At the DFT-r2SCAN level, IrRhSe6 [#2] shows a small-sphere absorption in water over the 400–700 nm range of 9.8 μm²/μm³ and a small-sphere absorption in water over the 700–1350 nm range of 2.3 μm²/μm³. At the DFT-r2SCAN level, C3TiZr2 [#164] shows an elastic constant C11 of 464 GPa, an elastic constant C12 of 121 GPa, an elastic constant C13 of 126 GPa, an elastic constant C33 of 460 GPa, an elastic constant C44 of 176 GPa and an elastic constant C14 of 3.8 GPa. According to DFT-r2SCAN, CoRuSc2 [#225] has an imaginary part of the interband dielectric function at 0.5 eV of 30, an imaginary part of the interband dielectric function at 0.75 eV of 31, an imaginary part of the interband dielectric function at 1 eV of 40, an imaginary part of the interband dielectric function at 1.25 eV of 34, an imaginary part of the interband dielectric function at 1.5 eV of 22 and an imaginary part of the interband dielectric function at 2 eV of 17. According to DFT-r2SCAN, Ag2CuSb [#123] has an electric field gradient V_zz at Sb of 3.60 ×10²¹ V/m², an antimony electric field gradient (EFG) asymmetry parameter of 0.00, an absolute value of eQV_zz/h at the antimony nucleus of 47.3 MHz and a highest nuclear quadrupole resonance frequency of antimony of 14.2 MHz. According to r²SCAN+U, FeLi4O6Ta [#5] has a closest Ta–O contact distance of 1.99 Å, a closest Fe–O contact distance of 2.01 Å and a closest Li–O contact distance of 2.07 Å. According to DFT-r2SCAN, BaBi2Pd5 [#71] has an occupation n_6p per Bi atom of 3.4 and a normalized first moment of the occupied Bi 6p projected density of states about E_F of -3.37 eV. At the DFT-r2SCAN level, AgPt [#187] shows an average volume per atom of 16.1 Å³/atom. According to r²SCAN+rVV10, AlCu2MnTe4 [#121] has a free-carrier plasma frequency of 2.53 eV, an rms electron group velocity at E_F of 4.29 ×10⁵ m/s, a bulk resistivity × electron mean free path of 36.6 ×10⁻¹⁶ Ω m², a ħω_p,min of 2.46 eV, a largest principal plasma frequency of 2.56 eV and a ρλ product along the best axis of 35.5 ×10⁻¹⁶ Ω m². According to DFT-r2SCAN, CuO4PtZn [#74] has a conduction-band density-of-states effective mass of 1.4 mₑ, an effective conduction band density of states (300 K) of 4.2e+19 cm⁻³, a splitting between the lowest CB and the next like-spin CB of 0.02 eV, a hole mass of 5.3 mₑ, a hole DOS mass m_dh of 6.3 mₑ and a valence-band effective DOS at 300 K of 4e+20 cm⁻³. At the DFT-HSE06 level, C9H8Br2O [#14] shows a calculated smallest direct gap of 5.00 eV and a bandgap calculated with spin–orbit coupling (SOC) of 4.77 eV. At the DFT-r2SCAN level, MgZnGa14 [Cmmm] shows a reflectivity at 450 nm of 93 %, a reflectivity at 550 nm of 93 %, a reflectivity at 633 nm of 93 % and a reflectivity at 650 nm of 93 %. At the DFT-r2SCAN level, C15 TiFe2 [Fd-3m] shows a titanium 3d density of states at the Fermi energy per eV per titanium atom of 0.77 and an iron 3d density of states at the Fermi energy per eV per iron atom of 0.45.